First-principles data

- Hg2TeF5 in No. 8: r2SCAN+rVV10 V/N 18.0 Å^3/atom
- KOsO3 in R-3: r2SCAN+rVV10 formation energy -1.43 eV per atom
- Na2In2Sb7As in No. 11, temperature: 600, bands: hse06, carriers: electrons, doping: 19: AMSET without the carriers' screening of phonons (r2SCAN's bands fitted to HSE06's, with spin-orbit coupling) polar optical phonon scattering rate of electrons in the pure crystal at 600 K 88.7 per ps, Seebeck coefficient calculated with AMSET at 600 K and an electron concentration of 10¹⁹ cm⁻³ -401 μV/K
- SnNb2O5F in No. 25: r2SCAN, from the Fermi surface mean plasma frequency 2.69 eV